First-principles data

Crystal; Symmetry; Theory; Result
tetragonal Rb2NiO2; I4/mmm; PBE; "max. atomic moment 1.18 μB; magnetization 0.00 T; lowest energy among non-FM spin configurations, referenced to FM -6 meV per magnetic atom"
cubic HfFeSb; F-43m; PBE; "max. atomic moment 1.10 μB; magnetization 0.20 T; modulus of the electron spin polarization P(E_F) 98 %; lowest energy among non-FM spin configurations, referenced to FM 34 meV per magnetic atom"
monoclinic Fe5NiAs6; C2/m; r²SCAN; "max. atomic moment 2.62 μB; magnetization 0.00 T; modulus of the electron spin polarization P(E_F) 0.0 %; lowest energy among non-FM spin configurations, referenced to FM -88.6 meV per magnetic atom"
cubic Fe6PtGa; Fm-3m; r²SCAN; "max. atomic moment 2.92 μB; magnetization 1.95 T; modulus of the electron spin polarization P(E_F) 58 %; lowest energy among non-FM spin configurations, referenced to FM 150 meV per magnetic atom"